Simulation summary

When K2CdPH [P2_1/m, monoclinic] is calculated with r²SCAN, the d_NN(Cd–H) is 1.97 angstrom, the d_NN(Cd–P) is 2.64 angstrom and the d_NN(K–H) is 2.88 angstrom.
When Y2Pt6Sn [C2/m] is calculated with r²SCAN, the d_NN(Pt–Sn) is 2.58 angstrom and the d_NN(Y–Pt) is 2.99 angstrom.
We ran r²SCAN on V3Mo2Ru [P4/mmm] and found that its d_NN(V–Mo) is 2.62 angstrom and its d_NN(V–Ru) is 2.62 angstrom.
When RbCaBrCl2 [P4mm, tetragonal] is calculated with r2SCAN+rVV10, the d_NN(Ca–Cl) is 2.67 angstrom, the d_NN(Ca–Br) is 2.82 angstrom and the d_NN(Rb–Cl) is 3.58 angstrom.
We ran r2SCAN+U+rVV10 on C6H14Cr3N2O10 [P-1, triclinic] and found that its d_NN(N–H) is 1.03 angstrom, its d_NN(H–C) is 1.09 angstrom and its d_NN(Cr–O) is 1.58 angstrom.
When Sc6SiSe3S2 [C2/m, monoclinic] is calculated with r²SCAN, the d_NN(Sc–Si) is 2.59 angstrom, the d_NN(Sc–S) is 2.62 angstrom and the d_NN(Sc–Se) is 2.76 angstrom.
When Mo2Ni3Pt3 [Immm, orthorhombic] is calculated with r²SCAN, the shortest Mo–Mo bond length is 2.64 angstrom and the d_NN(Ni–Pt) is 2.64 angstrom.
When ordered Ba0.5Ca0.5Se [R-3m, rhombohedral] is calculated with r2SCAN+rVV10, the d_NN(Ca–Se) is 3.02 angstrom and the d_NN(Ba–Se) is 3.25 angstrom.
When CsCdGaF6 [Imma, orthorhombic] is calculated with r²SCAN, the d_NN(Ga–F) is 1.88 angstrom, the d_NN(Cd–F) is 2.18 angstrom and the d_NN(Cs–F) is 3.07 angstrom.
When ordered Hf2In0.5Ga0.5N [P-6m2, hexagonal] is calculated with r²SCAN, the d_NN(Hf–N) is 2.24 angstrom, the d_NN(Hf–Ga) is 2.86 angstrom and the d_NN(Hf–In) is 3.08 angstrom.
We ran r2SCAN+rVV10 on LiScBr4 [P2/m, monoclinic] and found that its d_NN(Sc–Br) is 2.60 angstrom and its d_NN(Li–Br) is 2.69 angstrom.
When Sb2OSe2 [Cmc21] is calculated with r²SCAN, the d_NN(Sb–O) is 2.04 angstrom and the d_NN(Sb–Se) is 2.73 angstrom.